DFT results

Formula	Symmetry	Case	Functional	Remark	Substitutional energy [eV]
LuAlNb2O8	P1	Ti substituting for Nb (6-fold site), 1 in 6	DFT-PBEsol	doubtful: it relaxed to a cell whose proportions differ from the given one's by over 8%	1.7
A15 AlMo<sub>3</sub>	No. 223	Ru-for-Mo substitution (Ru<sub>Mo</sub>), 1 in 24	optB88-vdW	doubtful: it includes the strain energy of another functional's geometry	0.1
tetragonal Co<sub>5</sub>Zr<sub>4</sub>Hf	No. 123	Y-for-Zr substitution (Y<sub>Zr</sub>) (site 1 of 2), 1 in 16	DFT-r2SCAN	doubtful	0.5
triclinic Ti<sub>2</sub>Sc<sub>2</sub>N<sub>3</sub>	No. 2	S-for-N substitution (S<sub>N</sub>) (next to 3 Sc and 3 Ti), 1 in 15	DFT-r2SCAN	-	1.9
Sc6IrTe2	P31m	Se substituting for Te, 1 in 12	vdW-DF3-opt2	doubtful: it includes the strain energy of another functional's geometry	-0.5
orthorhombic indium monosulfide	-	Pb-for-S substitution (Pb<sub>S</sub>), 1 in 16	optB86b-vdW	doubtful: it includes the strain energy of another functional's geometry	3.2
ZrSe2	P63/mmc	Sb substituting for Se (site 2 of 2), 1 in 24	r²SCAN+D3(BJ)-ATM	-	2.2
monoclinic Mg<sub>5</sub>P<sub>8</sub>	No. 12	Na-for-Mg substitution (Na<sub>Mg</sub>) (site 3 of 3), 1 in 20	MACE-MPA-0 (machine-learned potential)	-	0.5
ZrTi2Pt3Si3	P3m1	Al substituting for Si (site 1 of 3), 1 in 12	DFT (LDA)	doubtful: it includes the strain energy of another functional's geometry	0.8
TeSe<sub>2</sub>	-	S-for-Se substitution (S<sub>Se</sub>) in a sheet, 1 in 24	DFT-HSE06	doubtful: it includes the strain energy of another functional's geometry	0.2
cubic Sc<sub>6</sub>Mg<sub>2</sub>O	No. 225	Li-for-Mg substitution (Li<sub>Mg</sub>), 1 in 8	DFT-HSE06	doubtful: it includes the strain energy of another functional's geometry	0.8
monoclinic NiLa<sub>2</sub>GeO<sub>6</sub>	No. 12	Si-for-Ge substitution (Si<sub>Ge</sub>), 1 in 4	DFT-r2SCAN	not the ground state	-3.1